DFT results

crystal & space group & functional & result \\
\hline
Pd2Pt3Zn2 & C2/m & r²SCAN & states at the Fermi level 0.51 per eV per atom \\
La$_{2}$AuGa & P2$_{1}$/m, no. 11 & r²SCAN & electrons per atom (filled shells, La 5d) 2.0; band centre from the Fermi level (filled shells, La 5d) -1.91 eV; electrons per atom (filled shells, La 4f) 0.1; band centre from the Fermi level (filled shells, La 4f) -1.44 eV; electrons per atom (filled shells, Au 5d) 9.5; band centre from the Fermi level (filled shells, Au 5d) -4.99 eV \\